## NiGa<sub>2</sub>S<sub>4</sub> (nickel gallium sulfide) [C2/m, #12], +1.5% uniaxial strain along [010]
TPSS results
maximum site-projected spin moment: 1.233 Bohr magnetons

## ErSi2 [P6/mmm]
LDA results
maximum site-projected spin moment: 2.534 Bohr magnetons